Calculated properties

GeH4 adsorbed on bare W(110), coverage 0.88 per nm², reacted: split into GeH (on W) and 3 × H (on W), 3 Ge-H bonds opened by rev-vdW-DF2 → shortest bond from adsorbate Ge to surface W 2.52 Å